We ran r2SCAN-D4//ωB97X-D3(BJ) on the gas-phase dissociative ionization e⁻ + Fe(dmbd)(CO)3 → Fe(dmbd)(CO)2⁺ + CO + 2 e⁻ (dmbd: 2,3-dimethylbutadiene) (remark: not checked against measurements; the double hybrid and the other functionals disagree; a ground state's spin is unsure) and found that its thermochemical onset at 0 K is 8.96 eV. We ran r2SCAN on HSE06 geometries on Zn on Al's site next to a vacancy of Al in α-Al2O3 in R-3c (charge -2, spin 1, about C1 symmetry, nucleus: Al with 6 O at 1.83 to 1.99 Å, 1.92 Å from the atom with the most spin) (remark: the isotropic part lacks core polarization) and found that its ²⁷Al isotropic hyperfine coupling constant is -10.2 MHz and its b(²⁷Al) = (A∥ − A_iso)/2 is 0.53 MHz. When Sc_Ga in zinc blende gallium monoarsenide in F-43m (charge 0, atom: As with 3 Ga at 2.44 Å and 1 Sc at 2.60 Å, 2.6 Å from the defect) is calculated with HSE06 ΔSCF on r2SCAN geometries (remark: such values missed their lab check; one k-point can split like atoms by about 0.3 eV), the binding-energy shift of the As 3d photoemission peak from its position in the defect-free material is -0.32 eV. When interstitial O near the interface of orthorhombic Hf0.5Zr0.5O2(100) on amorphous SiO2 (0.5 Å into the amorphous SiO2 from interface 2, bonded to 1 O + 1 Zr at charge 0, bonded to 1 Hf + 1 Si + 1 Zr at charge -2) is calculated with TASK (remark: one site in one model; the defect moves or rebonds away from this site; the same calculation in HSE06 missed its lab check), the effective correlation energy U_eff at charge state -1 is -0.12 eV. We ran r2SCAN+rVV10 on FE Hf0.5Zr0.5O2(001) (Pca2_1) between Si-terminated CoSi2(001) plates with no voltage across them (8 cation planes thick, ordered alloy, fluorite-type CoSi2 strained to fit the film, abrupt single-domain model, polarization counted from cubic fluorite, with 1/2 O removed and 1/2 N added for each outermost cation at its top interface, polarized away from the top interface, at the interface that the polarization points away from) (remark: not checked against measurements; the electrode is strained by up to 5.1%) and found that its film–electrode spacing, measured from the outermost cations to the first electrode plane is 2.71 angstrom, its buckling of the first electrode layer is 0.23 angstrom, its Bader charge summed over the near half of the electrode, per interface area is 6.88 e/nm², its average net Bader charge of the outermost N in the film is -2.09 e, its average net Bader charge of the outermost O in the film is -1.50 e and its maximum vertical offset Δz of the film's N from its outermost cations (positive toward the electrode) is 1.43 angstrom. When an O atom (bonded to 2 In and 2 Zn at 1.98 to 2.21 Å) in amorphous ternary oxide containing indium and zinc in a mole ratio of 2 to 1 (defect-free, melt-quenched sample 5) is calculated with LAK on r2SCAN geometries (remark: such values missed their lab check; a learned potential made the glass), the C_Q(¹⁷O) is 1.90 MHz. When V_O with SH added, near the amorphous SiO2/amorphous InGaZnO4 interface (0.8 angstroms inside the InGaZnO4 (amorphous) from interface 1) is calculated with HSE06 (remark: one site in one model; the passivant doesn't stay bonded at the defect), the total spin magnetic moment (q = +3) is 0.00 Bohr magnetons. We ran optB88-vdW//rev-vdW-DF2 on the reaction Al(CH3CH(CH2)CH3)2(Cp)* → Al(CH3CH(CH2)CH3)2* + (Cp)* on Al/Cu-terminated η2-CuAl(001) (axes b < c < a) (remark: the same calculation in rev-vdW-DF2 missed its lab check; an adsorbate's ring lies on the surface, and has nearly left its metal) and found that its Ea from the adsorbed reactant is 0.30 eV. We ran r2SCAN+rVV10 on the etch step F2(g) → 2 F (each on 1 Si), with the surface's N-Si and N-Si and N-Si parted (F2 breaking its F-F bond) on β-Si3N4(10-10) (clean surface) (1.32 nm² surface cell) and found that its zero-point energy correction to the reaction energy relative to the separated reactants is 0.08 eV. We ran PBEsol ΔSCF on r2SCAN+rVV10 geometries on a C atom (in C2H5S; bonded to 3 H and C) of reacted EtSH (split into C2H5S (on Zn) and H (on O)) on pristine (10-10)-oriented slab of wurtzite-phase ZnO (surface coverage 0.75 nm⁻²) (remark: not checked against measurements; other products may be lower) and found that its C 1s XPS chemical shift from C bound to 3 H and one C in gas-phase CH3CH2SH is -1.10 eV. We ran RPBE//rev-vdW-DF2 on CH3NHCCH* dissociating to CH3NCCH* + H* on Al/Cu-terminated θ-CuAl2(101) (remark: the surface itself rearranges) and found that its Ea from the adsorbed reactant is 1.58 eV and its transition-state energy referenced to the vapour-phase reactant is -0.28 eV. We ran LDA on a bilayer of BiTeI (I-Bi-Te from the bottom) on BiTeI (Te-Bi-I from the bottom) sliding from AbC AcB to AbC BaC stacking (sites lettered from the bottom, anions in capitals) (remark: not checked against measurements) and found that its C11 component of the monolayer's 2D stiffness tensor is 29.6 N/m and its C12 component of the monolayer's 2D stiffness tensor is 8.6 N/m.